DFT results

Within r2SCAN+rVV10, Sb cluster with 6 atoms on Al(111) (most favorable lying-down configuration) is found to have a shortest Sb-Sb distance within the cluster of 3.08 Å, a shortest distance to a surface Al atom of 2.68 Å, a net Hirshfeld spin moment on the cluster of 0.0 μB and an adhesion energy against the free cluster frozen in this shape (positive if bound) of 12.13 eV. the Sb cluster of 6 atoms on the hydroxylated α-Al$_2$O$_3$(0001) surface, with 15.3 bridging OH per nm² (most favorable lying-down configuration) was studied in r2SCAN+rVV10 (remark: the flat form isn't level), where its shortest Sb-Sb distance within the cluster equals 2.65 Å, its shortest distance to a surface H atom equals 2.79 Å, its net Bader charge on the cluster equals 0.06 e, its net Hirshfeld spin moment on the cluster equals 0.0 μB and its adhesion energy against the free cluster frozen in this shape (positive if bound) equals 1.24 eV. Within r2SCAN+rVV10, Sb_2 on F-terminated TiN(111), F filling every site of the next N layer (lowest-energy 3D or upright configuration) (remark: an idealized termination) is found to have a shortest Sb-Sb distance within the cluster of 2.48 Å, a shortest distance to a surface F atom of 3.51 Å, a net Bader charge on the cluster of 0.04 e, a net Hirshfeld spin moment on the cluster of 0.0 μB and an adhesion energy against the free cluster frozen in this shape (positive if bound) of 0.22 eV. Within r2SCAN+rVV10, antimony cluster (n = 6) on a bare TiC(100) substrate (lowest-energy 3D or upright configuration) is found to have a shortest Sb-Sb distance within the cluster of 2.83 Å, a shortest distance to a surface C atom of 2.14 Å, a net Bader charge on the cluster of 0.57 e, a net Hirshfeld spin moment on the cluster of 0.0 μB and an adhesion energy against the free cluster frozen in this shape (positive if bound) of 10.68 eV.